DFT results

Crystal  System  Theory  Remark  Vacuum-aligned lowest unoccupied level of the product slab, free of gaseous products [eV]
hydroxylated (101) face of α-cristobalite (SiO2) bearing 4.9 Q³ silanols per nm²  etch step (*O)Si(OH)3 + HF(g) → *OH + SiF(OH)3(g) (HF breaking the last Si-O back bond; once the site has reacted with 2 H2O), cell area 1.63 nm²  HSE06-D3(BJ)//r2SCAN+rVV10  -  -1.34
(110) surface of silicon with every outermost atom terminated by a single hydrogen atom  etch step (*Si)(*SiH)2Si(OH) + H2O(g) + H2O(g) → (*Si)(*SiH)Si(OH)2 + *SiH2 + H2O(g) (H2O breaking the Si-Si chain bond, with a second H2O as the proton's relay), cell area 1.25 nm²  HSE06-D3(BJ)//r2SCAN+rVV10  its k-points omit Γ, so the gap may be too wide  -2.96